## thermal ALD of Ni2Al3 on Al-terminated Ni2Al3(10-11) from NiCp(NO), then AlI3, then H2, doses: 10 Pa for 2 s then 100 Pa for 10 s then 100 Pa for 10 s, with 5 s purges
a mean-field microkinetic model on RPBE//rev-vdW-DF2 (worse than guessing on published processes) results
remark: this model missed its lab check; growth from the precursor alone may be false; the model has no sink for the precursor's carbon, so any that stays limits growth; saturation is unsure, as dense layers rebuild the surface; no growth of Ni2Al3, with solid C favoured; that may be false, as this functional puts deposition too far uphill; not yet steady
net per-cycle Al growth at 400 °C: 0.011 atoms/nm²
net per-cycle Ni growth at 400 °C: 0.012 atoms/nm²

## gaseous ZnMe2(NHMe2), name: (dimethylamine)dimethylzinc
binary-encounter-Bethe (BEB) theory on G0W0 levels//ωB97X-D3(BJ) results
remark: not checked against measurements
electron energy at which the ionization cross section peaks: 78 eV

## α-cristobalite SiO2(101) surface with a single-silanol density of 4.9 nm⁻², reaction O-Mn(iPr-amd)* + H2O → O-Mn(OH)* + HiPr-amd (co-reactant's ligand exchange; following O-H* + Mn(iPr-amd)2 → O-Mn(iPr-amd)* + HiPr-amd; the grafted Mn is bonded to one O and one OH of the surface; iPr-amd = N,N'-diisopropylacetamidinato), slab model with a 1.63 nm² lateral cell
transition-state theory on HSE06-D3(BJ)//r²SCAN+rVV10 results
remark: r2SCAN+rVV10 missed its lab check on barriers; a higher saddle may lie on the way; a lower path may exist; the products lie above the transition state; the saddle may be that of another motion
log10 k_ads→TS (k in s⁻¹) at 300 °C: 9.0
log10 k_ads→TS (k in s⁻¹) at 400 °C: 9.9

## aluminum nitride, hydrogen–titanium defect pair (H_i–Ti_Al), overall spin moment 0 μB when the defect charge is +2, 1 μB when it is +1, metastable arrangement when it is +2
HISS results
remark: one charge is never the lowest (negative U); the pair isn't bound at some charges
ΔQ in the one-dimensional configuration coordinate diagram (+2/+1): 1.25 amu^½ Å
maximum ionic displacement between the +2 and +1 charge states: 0.11 Å

## short-circuited W(110)/Hf0.5Zr0.5O2(001)/W(110) capacitor with a polar Pca2_1 film, 8 cation planes, ordered alloy, strained bcc tungsten electrodes, atomically sharp interfaces, single domain, cubic-fluorite-referenced polarization pointing from the bottom to the top electrode, one additional O atom between cation planes 3 and 4 from the bottom, areal density one per 79 Å², net charge zero
LDA on r²SCAN+rVV10 geometries results
remark: not checked against measurements
formation energy of the inserted oxygen atom relative to O2 at 0 K, uncorrected: 0.92 eV

## dimolybdenum carbide (space group Pbcn), substitutional beryllium impurity at the molybdenum site
PBEsol on r²SCAN geometries results
remark: not checked against measurements
solution energy of Be relative to bulk Be and bulk Mo: 1.37 eV

## bare α-Al2O3(0001), O atom (bonded to C and Ti, and to Al of the surface; one of 3 alike) of intact adsorbed Ti(OMe)4, coverage 0.73 per nm²
r²SCAN+rVV10 results
length of the O–C bond: 1.42 Å
length of the O–Ti bond: 2.04 Å
adsorbate–substrate bond distance d(O–Al): 1.80 Å
z − z(top heavy atom of the adsorbate-free surface): 1.9 Å

## wurtzite-structure GaN containing 16.7 at.% beryllium and 16.7 at.% hafnium relative to total cations, 0 GPa, Ga32Be8Hf8N48 quasirandom supercell, single configuration
r²SCAN+rVV10 results
remark: not checked against measurements
unit-cell parameter a: 3.200 Å
cell length c: 5.075 Å